DFT results

At the HISS+SOC level, SnSe2 (Fd-3m) (remark: doubtful: it includes the strain energy of another functional's geometry) shows a ΔE vs. 1T structure of 2.40 meV atom⁻¹.
At the rVV10 level, stannic sulfide (Fd-3m) shows a ΔE vs. 1T structure of 6.64 meV atom⁻¹.